DFT results

## pristine Cu(111) against a methylated amorphous SiO₂ model of SiOCH bearing 2.8 Si-CH₃ and 1.4 OH groups per nm², initial uptake of bis(ethylcyclopentadienyl)ruthenium after the inhibitor (diethylamino)trimethylsilane (100 Pa; a layer with a one-molecule gap in each cell wherever it stays, which leaves SiOCH with none), precursor pressure at the surface 10 Pa
transition-state theory on r2SCAN+rVV10 (no better than guessing on published processes) results
remark: this method missed its lab check on sticking probabilities; first steps on ideal surfaces, not a film's selectivity; one patch of a glass that a learned potential made; the limits are for a further step that takes 1 s or no time; the slab may have a lower form; this approach missed its lab check on selectivity; uptake on Cu(111) may be too high; uptake on SiOCH may be too high
lower estimate of log10 of the relative uptake rate, Cu(111) vs. SiOCH, at T = 150 °C: 16.4
upper bound for the uptake rate on Cu(111) relative to that on SiOCH, as log10, at 150 °C: 22.8

## (Al_Hf, V_O) defect pair at the 180° domain wall parallel to (010) in the polar orthorhombic Pca2₁ phase of HfO₂, with tetragonal displacements continuing across the wall and no slip of the polar layers, defect associate of charge +1 occupying (0, 0, 0) and (-0.25, -0.25, -0.25) in reduced coordinates of the nonpolar parent, 3-fold coordinated oxygen site, 53 Å² of wall per associate
r2SCAN+rVV10 results
remark: not checked against measurements; the defect partly reverses its neighbours; the wall slides freely from some places; uncorrected for its images' field, which can attract the wall
defect–domain-wall binding energy (positive = attractive): 0.984 eV

## Ga₂O₃ with an amorphous structure, O atom (bonded to 3 Ga; 3.76 Å from the defect) at interstitial H (charge -1; as H on metal; nearest metals Ga at 1.5 Å, Ga at 1.9 Å, Ga at 2.9 Å, Ga at 3.2 Å and Ga at 3.3 Å)
r2SCAN results
remark: such values missed their lab check; a learned potential made the glass; usually not the lowest form at this charge
C_Q (e²qQ/h) of ¹⁷O: 6.30 MHz
asymmetry parameter η of the electric field gradient tensor: 0.04

## aqueous half-reaction [Ge(OH)4] + 2 H⁺ + 2 e⁻ ⇌ [Ge(OH)2(H2O)] + H2O
PBE0-D3(BJ)/SMD//B3LYP-D4 with 12 explicit outer waters results
remark: the method's mean absolute error on like measurements is 0.19 V
standard electrode potential relative to the standard hydrogen electrode (SHE): -0.29 V

## electron-induced heterolytic cleavage MoO₂H → Mo(O)H⁺ + O⁻ in the gas phase
PBE0-D3(BJ)//ωB97X-D3(BJ) results
remark: not checked against measurements
thermodynamic threshold energy at 0 K: 12.84 eV

## one Ca atom on free-standing pristine monolayer GaSe, where it lands
r2SCAN+rVV10 results
Ca Bader charge: 1.48 e
Hirshfeld atomic spin moment, Ca: 0.00 μB
N↑ − N↓: 0 μB
shortest calcium–selenium distance: 2.67 Å

## an extra Cu atom in amorphous Ge2As3Se5, charge -1, Fermi level at mid-gap, mean over cells' lowest sites
r2SCAN results
remark: not checked against measurements; a learned potential made the glass; the guest binds to a flaw of the glass in some cells; the glass settled further in some cells
solution energy with bulk copper as the reference state: 0.50 eV
solution energy relative to a free Cu atom: -3.40 eV

## dissociation of adsorbed Mo(NH₃)I into adsorbed Mo(NH₂)I and H on Mo/N-terminated β-Mo₂N(001)
r2SCAN+rVV10//rev-vdW-DF2 results
remark: the same calculation in rev-vdW-DF2 missed its lab check
activation energy from the adsorbed reactant: 0.88 eV

## the gas-phase dissociation ScCl3(C2H4)⁻ → ScCl2(C2H4) + Cl⁻
ωB97M-V//ωB97X-D3(BJ) results
remark: not checked against measurements
dissociation energy at 0 K: 2.86 eV

## α-cristobalite SiO2(101) with 4.9 single silanols per nm², reaction O-Hf(C5H5)(NMe2)2* + OH → O-Hf(C5H5)(NMe2)(NMeCH2)* + H2O (hydrogen abstraction by a radical; following O-H* + HfCp(NMe2)3 → O-Hf(C5H5)(NMe2)2* + HNMe2; the grafted Hf is bonded to one O of the surface), 1.63 nm² cell
RPBE//r2SCAN+rVV10 results
remark: not checked against measurements
energy of reaction between isolated reactants and isolated products: -1.33 eV
E_rxn at the most stable site found (separated products vs. separated reactants): -1.38 eV

## perovskite polymorph of LaLuO₃, (001)-oriented film under +3% biaxial strain, space group P21/m
PBEsol results
remark: not checked against measurements
softest optical mode frequency at Γ (20 atoms per cell, LO-TO splitting not included): 69 cm^-1
max. optical phonon freq. at Γ (20-atom cell, no NAC): 630 cm^-1

## bare (110) face of molybdenum, reaction Hf(NMe2)4 → C8H23HfN4* + H* (by C-H scission; Hf(NMe2)4 = tetrakis(dimethylamido)hafnium) at a full inhibitor layer of butanethiol (bound by BuSH → C4H9S* + ½ H2; 5.9 per nm²), less one molecule per cell,, 1.54 nm² surface unit cell
optB88-vdW//r2SCAN+rVV10 results
remark: not checked against measurements; a higher saddle may lie on the way; an unconfirmed saddle
energy of the transition state with respect to the separated reactants: 1.76 eV
activation energy Ea referenced to the adsorbed state: 2.56 eV
shift of the transition-state energy by the inhibitor, inhibited less uninhibited surface, each at its best site: 4.53 eV

## bare, unpassivated (100) TiN, O atom (in C8H10O2Ru; bonded to C, and to Ti of the surface; O-C 1.19 Å, O-surface Ti 2.24 Å) of the adsorbed product of the step Ru(dmbd)(CO)3 → Ru(dmbd)(CO)2* + CO* (dmbd = 2,3-dimethylbutadiene), θ = 0.86 nm⁻²
PBEsol ΔSCF on r2SCAN+rVV10 geometries results
remark: its lab check passed, but had no case like this; the product may have lower forms
O 1s binding energy (referenced to the Fermi level, calibrated to one measured line): 532.93 eV

## GaInO₄Zn (P2/m, #10), silicon–vacancy complex (Si_Ga–v_In), Ga and Zn ordered in rows, charge -1, spin 1/2, on the In site with 6 O at a mean 2.19 Å, about C1 symmetry, nucleus: Ga with 5 O at 1.87 to 2.15 Å, 4.79 Å from the atom with the most spin
HSE06 results
remark: the isotropic part lacks core polarization
smallest-magnitude principal value of the ⁶⁹Ga hyperfine tensor: -3.19 MHz
middle principal value of A(⁶⁹Ga) by magnitude: -3.85 MHz
gallium-69 hyperfine parameter along the principal axis of strongest coupling: -3.90 MHz

## one adsorbed Mo atom on an Al(110) substrate
transition-state theory on RPBE with r2SCAN+rVV10's prefactor results
remark: the same calculation in r2SCAN+rVV10 missed its lab check on barriers; the adatom is metastable, as it's lower once it enters or rearranges the surface; the prefactor is assumed, and may be tenfold off
hopping rate per path in the easiest direction at 25 °C: 3.4e+07 s⁻¹
hopping rate per path in the easiest direction at 100 °C: 3.6e+08 s⁻¹
hopping rate per path in the easiest direction at 250 °C: 5.5e+09 s⁻¹
hopping rate per path in the easiest direction at 400 °C: 2.5e+10 s⁻¹

## Nb (Im3̄m, #229), titanium diffusion by exchange with a vacancy, on the Nb sublattice, in a pair with one Nb vacancy
r2SCAN results
remark: not checked against measurements
activation energy for migration in three dimensions: 0.57 eV
energy of the highest solute–vacancy exchange transition state above the lowest-energy solute–vacancy pair: 0.53 eV
binding energy of the solute–vacancy pair (positive values mean binding): 0.13 eV